Simulation summary

a-InGaZnO$_4$ functionalized with OH at 6.9 groups/nm², surface Ga atom (bonded to 4 O, and to N of the adsorbate; 0.9 Å below the adsorbate-free surface's top heavy atom) beside intact adsorbed SiH(NMe2)3, surface coverage 0.86 nm⁻² | r2SCAN ΔSCF on r2SCAN+rVV10 geometries (remark: its lab check passed, but had no case like this; one small patch, and a learned potential made the glass; the surface is metastable, as it has a lower form; its calibration, in a metal, may not carry over; at best metastable, as a reacted form is lower) | Ga 2p3/2 XPS binding energy referred to the vacuum level of the surface before adsorption and calibrated to a single measured peak 1121.90 eV